DFT results

When PdSeO3 in P21/m is calculated with r2SCAN+rVV10 shifted to the HSE06 gap, the static index of refraction (electronic only) is 2.12, the optical dielectric constant is 4.51, the n(589 nm) is 2.21, the Δn(λ → ∞) is 0.211, the Δn at 589 nm is 0.262 and the reciprocal dispersive power is 16.
When SrCa3Sn2 in Pmc21 is calculated with r2SCAN, the atomic volume is 33.6 A^3/atom.
When SrMn(AsO4)2 in C2/m, no. 12 is calculated with r2SCAN+U, the magnetization M is 0.00 Bohr magnetons per atom.
When Cs3BaHg2Cl9 in P-3m1, no. 164 is calculated with r2SCAN+rVV10, the distance to the convex hull is 52 meV per atom, the cohesion energy is 3.06 eV atom⁻¹, the volumetric mass density is 4.19 g cm⁻³ and the formation energy with SOC is -1.865 eV atom⁻¹.
We ran r2SCAN on the 119Sn Mössbauer parameters of Ni12Sn3Sb in P4/mmm, no. 123 and found that its average isomer shift relative to CaSnO3 or SnO2 is 1.40 mm/s.
When Sc2Hf2Ir3 in R-3m, no. 166 is calculated with r2SCAN, the enthalpy of formation is -1.03 eV atom⁻¹.
When Sc2NiP in P2_1/m, no. 11 is calculated with r2SCAN, the elastic tensor component C44 is 75.6 GPa, the elastic tensor component C55 is 59.2 GPa, the elastic tensor component C66 is 84.2 GPa, the elastic tensor component C15 is 2.3 GPa, the elastic tensor component C25 is 4.6 GPa and the elastic tensor component C35 is 3.9 GPa.
We ran r2SCAN+rVV10 on K4YNp3S8 in R-3m, no. 166 and found that its K 3p PDOS per atom integrated over occupied states is 6.0, its occupied K 3p band centre relative to the VBM is -14.60 eV, its Y 4d PDOS per atom integrated over occupied states is 1.7, its Np 6d PDOS per atom integrated over occupied states is 1.9, its Np 5f PDOS per atom integrated over occupied states is 4.2 and its occupied Np 5f band centre relative to the VBM is -0.70 eV.